We ran DFT-r2SCAN on the (211) facet of ZrNi4In intermetallic (#216) and found that its surface energy is 1.99 J/m2. We ran r2SCAN+rVV10 on LiMg3AlTeSe4 (R-3m) and found that its mean surface energy of the equilibrium morphology is 0.32 J/m2, its dominant facet family's share of the equilibrium crystal shape (ECS) area is 69 % and its elongation of the Wulff shape is 1. When ordered Sn0.5Ge0.5N (#122) is calculated with HSE06+D3, the cell volume per atom is 13.8 Å3/atom. We ran r2SCAN+rVV10 on the (312) surface of Cs8PdI6 (I4/mmm) and found that its surface energy is 0.22 J/m2. We ran DFT-r2SCAN on CaPd2Ga2 intermetallic (#139) and found that its magnetic moment per atom is 0.00 Bohr magnetons per atom. When HgCdBe2Te4 (mercury cadmium beryllium telluride) (#82) is calculated with DD-r2SCANH with spin-orbit coupling, the calculated E_gap is 1.89 eV. We ran r2SCAN+U on Ti2SiO5 (#141) and found that its site magnetic moment (max.) is 0.63 Bohr magnetons and its saturation magnetization is 0.00 T. We ran RPBE on the (010) surface of Hf6ReZn5 (Cmmm) and found that its RPBE ΔE_ads(*Cl) is -2.34 eV, its OH adsorption energy (RPBE) is -2.00 eV and its DFT-RPBE adsorption energy of atomic chlorine minus that of OH is -0.34 eV. When the (010) surface of InAlSe3 (Cc) is calculated with DFT-r2SCAN, the surface energy is 0.36 J/m2. We ran DFT-HSE06 on TlIn2AlS4 (thallium indium aluminum sulfide) (#15) and found that its calculated smallest direct gap is 2.24 eV and its bandgap calculated with spin–orbit coupling (SOC) is 2.07 eV. When Mn2FeRh4Pb intermetallic (#59) is calculated with DFT-r2SCAN, the magnetic moment per atom is 1.75 Bohr magnetons per atom. When NaB3N (#164) is calculated with DFT-HSE06, the calculated smallest direct gap is 2.44 eV. We ran DFT-r2SCAN on CdHg2MgGe2Si2P8 (#1) and found that its ΔEf is -0.20 eV per atom. We ran DFT-r2SCAN on Al4Si3O12 (#122) and found that its shear modulus G is 123 GPa and its tensile modulus is 310 GPa. We ran DFT-HSE06 on Ga2Sr2Ge2O (#194) and found that its calculated E_gap is 0.65 eV. We ran DFT-r2SCAN on the (101) surface of ZrSiSb (Pnma) and found that its work function is 4.39 eV. When the (130) facet of orthorhombic silicon(IV) sulfide is calculated with r2SCAN+rVV10, the surface energy is 0.13 J/m2. We ran DFT-r2SCAN on WTa3Sn2MgLiO16 (#113) and found that its shear modulus G is 86 GPa and its tensile modulus is 219 GPa. When Al7FeAg16B8O32 (#1) is calculated with DFT-r2SCAN, the bulk modulus B0 is 154 GPa. We ran DFT-r2SCAN on Ni3O4 (nickel oxide) (#65) and found that its site magnetic moment (max.) is 1.58 Bohr magnetons, its saturation magnetization is 0.00 T and its ferromagnetic stabilization energy relative to the lowest competing magnetic order is -171 meV per magnetic atom. When Pt3InGa5 (Imm2) is calculated with DFT-r2SCAN, the calculated E_gap is 0.00 eV. When the (011) facet of PaVO5 (protactinium vanadium oxide) (#14) is calculated with DFT-r2SCAN, the ionization potential is 8.02 eV. We ran DFT-r2SCAN on Sc3Hf2B4N3 (P63mc) (partner: Ag(111)) and found that its work of adhesion at the interface with Ag(111) calculated with the r2SCAN functional is 2.83 J/m2. When AlTaO4 (P3121) is calculated with DFT-r2SCAN, the bulk modulus B0 is 5 GPa. When LuIn3O6 (lutetium indium oxide) (#24) is calculated with DFT-HSE06, the calculated E_gap is 3.13 eV. When Li4MgO3 (lithium magnesium oxide) (#60) is calculated with DFT-HSE06, the cell volume per atom is 9.2 Å3/atom. We ran DFT-r2SCAN on TaGaCs2Se4S (#4) and found that its optical dielectric constant calculated with r2SCAN is 5.41. We ran DFT-r2SCAN on C3S (Ca3SiO5) (#186) and found that its ΔEf is -3.27 eV per atom. Experiment gives Ca3SiO5 (phase not stated) a formation enthalpy of -688.4 kcal/mol (298 K). We ran DFT-r2SCAN on the (0001) facet of AlRhO3 (aluminum rhodium oxide) (#194) (remark: may be polar) and found that its surface energy is 2.06 J/m2. When VO2 (P63/mmc) is calculated with r2SCAN+rVV10, the shear modulus G is 53 GPa and the tensile modulus is 135 GPa. We ran r2SCAN+rVV10 on RbThSnP3 (rubidium thorium tin phosphide) (#63) and found that its shear modulus G is 14 GPa and its tensile modulus is 36 GPa. We ran DFT-r2SCAN on Cu2Mg10Zn13Te24 (Pm) and found that its cell volume per atom is 29.8 Å3/atom.